Formula & Space group & Case & Method & Remark & Result & experiment \\
\hline
nickel(II) tungstate & P2/c & substitutional Cu on the Ni site (Cu$_{\mathrm{Ni}}$), sublattice concentration 1/4 & HSE06 & doubtful & calculated maximum gap around the Fermi energy 2.377 eV; calculated HOMO-LUMO energy gap ΔE$_{HL}$ 2.377 eV; M$_{tot}$ per cell 5 Bohr magnetons; largest local spin magnetic moment μ$_{spin}$ 1.708 Bohr magnetons & undoped NiWO4 (wolframite, P2/c): band gap 2.97 eV \\
La11ZrZn12Sn12 & P-31m & - & HSE06 & - & average DOS within approximately ±0.4 eV of the Fermi level 0.259 states/eV per atom & - \\